Calculated properties

At the r²SCAN with semicore states level, a Ga atom (bonded to 4 O at 1.81 to 1.84 Å) in amorphous In-Ga mixed oxide with a molar In-to-Ga ratio of 1:5 (defect-free, quenched sample 6) (remark: such values missed their lab check; a learned potential made the glass) shows a quadrupole coupling C_Q of ⁷¹Ga of -7.5 MHz.
According to r²SCAN+rVV10, the short-circuited Pt/BaTiO3/Pt heterostructure (tetragonal P4mm film, all layers (001)-oriented) (17 cation planes thick, ending in BaO, fcc Pt strained to fit the film, abrupt single-domain model, with Ca in place of all the outermost cations at its top interface, polarized away from the top interface, reached by spontaneous reversal from the opposite polarity, planes counted from the interface that the polarization points away from) (remark: not checked against measurements) has a density of states at the Fermi level in cation plane 1 of 0.012 per eV per cation, a density of states at the Fermi level in cation plane 2 of 0.034 per eV per cation, a density of states at the Fermi level in cation plane 3 of 0.00039 per eV per cation, a density of states at the Fermi level in cation plane 4 of 0.0018 per eV per cation, a density of states at the Fermi level in cation plane 5 of 1.8e-05 per eV per cation and a density of states at the Fermi level in cation plane 6 of 0.00013 per eV per cation.